DFT results

crystal, symmetry, functional, formation energy [eV atom⁻¹]
Be2PCl, "I-42d, tetragonal", DFT-r2SCAN, -0.67
Co3GeSi5, "Cmce, orthorhombic", DFT-r2SCAN, -0.32
ZnAl2SnAs4, Pmn21, DFT-r2SCAN, -0.43
Au2In3Ga intermetallic, "P-4m2, tetragonal", DFT-r2SCAN, -0.27